compound, symmetry, case, functional, density of states within about 0.4 eV of the Fermi energy [states/eV per atom]
Nb3Rh, P4/mmm, "tungsten on the niobium site (next to 8 Nb), 1-in-24 replacement", hybrid DFT (HSE06), 0.644